With MS-PBEl, we obtain for Be2Zn2STe3 in Pmm2, no. 25 a hole mass (harmonic mean over directions) of 0.311 m_e.

With HSE06, we obtain for Sr4Se2BrCl3 in Cm, no. 8 a calculated band gap of 4.5 eV.

Calculations on T′-lanthanum copper oxide in I4/mmm, no. 139 (+2% biaxial strain in the (001) plane, other dimensions held) with HSE06 yield a density of states within about 0.2 eV of the Fermi level of 0.089 states/eV per atom.

Calculations on RbZnI3 in Cmc2_1, no. 36 with PBEsol yield a volume of 42 Å³ per atom.